amorphous In-Ga-Zn oxide (In:Ga:Zn = 3:2:1), O atom (bonded to 4 In and 1 Zn; 3.16 Å from the defect) at an O vacancy holding one H (charge +1; as H on metal; the missing O was bonded to 2 In, 1 Ga and 1 Zn; nearest metals Ga at 1.9 Å, Zn at 2.1 Å, In at 2.3 Å, In at 2.7 Å and In at 3.2 Å) | r²SCAN (remark: such values missed their lab check; a learned potential made the glass) | C_Q(¹⁷O): -1.96 MHz | electric field gradient asymmetry parameter: 0.25
ordered GeSe0.25S0.75 in No. 2, point defect Br_S, ordered alloy, Wyckoff position 2i, coordinated by 3 Ge at an average distance of 2.44 Å | HSE | nearest-neighbour Br–Ge distance, charge state +1: 2.67 Å | bromine displacement from the lattice site in the +1 charge state: 0.03 Å | nearest-neighbour Br–Ge distance, charge state -1: 2.68 Å | bromine displacement from the lattice site in the -1 charge state: 0.37 Å
bixbyite-phase In2O3(111) after hydroxylation, with 3.4 OH/nm² in bridging positions, Br atom (bonded to In of the surface; accepting an H bond from O) of reacted HBr (split into Br (on In) and H (on O)), surface concentration Γ = 0.56 nm⁻² | PBEsol ΔSCF on r2SCAN+rVV10 geometries (remark: not checked against measurements; other products may be lower) | chemical shift ΔEb of the bromine 3d5/2 binding energy relative to bromine bonded to hydrogen in HBr vapour: -4.31 eV
the reaction Al(CH3CH(CH2)CH3)3* → Al(CH3CH(CH2)CH3)2* + CH3CH(CH2)CH3* on Al-terminated RuAl(100) precovered with 2.5 (Cp) per nm², 1.61 nm² cell | harmonic transition-state theory on RPBE//rev-vdW-DF2 (remark: may be too fast, as any rise to the separated fragments isn't counted; the reactant is unbound in this method, so this means little) | log10 of the forward rate constant in s⁻¹ at 200 °C: -7.6 | log10 of the forward rate constant in s⁻¹ at 300 °C: -4.3 | log10 of the forward rate constant in s⁻¹ at 400 °C: -2.0
Si2N2O in No. 36, point defect Cr_Si, charge -1, spin 3/2, about C1 symmetry, nucleus: Si with 1 O at 1.63 Å and 3 N at 1.67 to 1.74 Å, 3.06 Å from the atom with the most spin | r2SCAN on HSE06 geometries (remark: the isotropic part lacks core polarization) | A_iso(²⁹Si): -8.73 MHz | anisotropic ²⁹Si hyperfine constant b (A∥ = a + 2b): -0.79 MHz
the reaction (CH3)2NNH2* → CH3N(CH2)NH2* + H* on Ru(0001) precovered with 1.3 PhEt per nm², 1.59 nm² cell, PhEt: ethylbenzene | harmonic transition-state theory on r2SCAN+rVV10//rev-vdW-DF2 (remark: the same calculation in rev-vdW-DF2 missed its lab check on clean surfaces' barriers; any barrier to entering the layer is left out; may be too fast, as any rise to the separated fragments isn't counted) | log10 of the reactive uptake coefficient at 300 °C, excluding site blocking by the layer: 0.0
4H-SiC, nearest-neighbor Be_Si–Ti_Si pair, 4H polytype, charge 0, spin 1, on the hexagonal site of Si and the quasi-cubic site of Si, about Cs symmetry, nucleus: Si with 4 C at 1.87 to 1.90 Å, 1.87 Å from the atom with the most spin, mean of 2 alike | PBEsol on HSE06 geometries (remark: rough, as it's sensitive to the k-mesh; the isotropic part lacks core polarization) | A_iso(²⁹Si): 7.33 MHz | anisotropic ²⁹Si hyperfine constant b (A∥ = a + 2b): -1.27 MHz
amorphous 5:1:6 indium-gallium-zinc oxide, O atom (of a hydroxyl; neighbours Zn at 2.02 Å (which has 4 O), Zn at 2.04 Å (5 O), In at 2.42 Å (5 O); H at 0.981 Å; 0.98 Å from the defect) at interstitial H (charge -1; as a hydroxyl; nearest metals Zn at 2.3 Å, Zn at 2.6 Å, In at 2.7 Å, In at 2.9 Å and In at 2.9 Å) | r2SCAN ΔSCF (remark: a learned potential made the glass; it may ionize in a larger cell; metals trap two of the electrons, and in HSE06 such forms are almost never as stable as charge +1; includes a lasting rearrangement of the glass; without the cell's charged background, about 0.2 eV higher per unit of positive charge) | O 1s binding energy relative to the average for oxygen in the defect-free film: 1.04 eV
CF2 on the unhydrogenated diamond(100) (2×1) surface with symmetric C–C dimers, molecular adsorbate, areal density 0.99 nm⁻² | r2SCAN+rVV10 (remark: a lower magnetic state wasn't used) | shortest C(ads)–C(surf) bond: 1.50 Å | largest change in d(C–F) from the free to the adsorbed molecule: 0.031 Å
H2O + ZrF3(NH2) reaction yielding NH3 + ZrF3(OH) in water, solutes in molecular (undissociated) form, 1 M in pure water, implicit solvation only | ωB97M-V/C-PCM//B3LYP-D4 (remark: checked against only a few measurements) | reaction free energy at 25 °C: -71.2 kJ/mol
decomposition of surface-bound Mo(CO)5 to surface-bound Mo(CO)4 and CO on silicon-terminated Mo5Si3(110) | harmonic transition-state theory on r2SCAN+rVV10//rev-vdW-DF2 (remark: the same calculation in rev-vdW-DF2 missed its lab check on barriers; a ligand is bound by another atom than usual) | log10 of the forward rate constant in s⁻¹ at 200 °C: 4.5 | log10 of the forward rate constant in s⁻¹ at 300 °C: 6.1 | log10 of the forward rate constant in s⁻¹ at 400 °C: 7.1
the reaction CH3CH2CH3* → CH3CH2CH2* + H* on Pt(111) | RPBE//rev-vdW-DF2 | TS energy vs. gas-phase reactant: 1.17 eV
gaseous VCl3(NiPr2)⁺, singlet, cation of: trichloro(diisopropylamido)vanadium | B2GP-PLYP-D3(BJ)//ωB97X-D3(BJ) (remark: the ion is at best metastable) | S–T gap E_triplet − E_singlet (without ZPVE): 1.56 eV
reaction Co(cyclo[C(CHCH3)CHCHCHCH])* → Co* + cyclo[C(CHCH3)CHCHCHCH]* on Co/Si-terminated CoSi2(110) | optB88-vdW//rev-vdW-DF2 (remark: this method puts whole depositions too far uphill; the surface itself rearranges) | ΔE of reaction with adsorbates at infinite separation: -0.43 eV
a-GaZnO (Ga:Zn = 1:2), O atom (of a hydroxyl; neighbours Ga at 1.88 Å (which has 4 O), Zn at 1.98 Å (4 O); H at 1.037 Å; 1.04 Å from the defect) at interstitial H (charge +1; as a hydroxyl; nearest metals Ga at 2.3 Å, Zn at 2.4 Å, Ga at 2.4 Å, Ga at 2.6 Å and Zn at 2.7 Å), 1 eV line broadening, absolute energy scale set by the measured peak of ZnO | r2SCAN with a full core hole (remark: not checked against measurements; a learned potential made the glass) | X-ray absorption cross-section σ at O K-edge peak 1 of 3: 1.01 Mb | O K-edge XAS peak cross-section (peak 2 of 3): 1.33 Mb | photoabsorption cross-section σ at the 3rd of 3 O K-edge peaks: 0.40 Mb
O interstitial close to the Si(001)/SiO2 interface, 2.8 Å into the Si from interface 1, bonded to 2 Si at charge 0 | TASK (remark: one site in one model; shallow levels aren't counted) | most stable charge state over the full Si bandgap: 0.00 e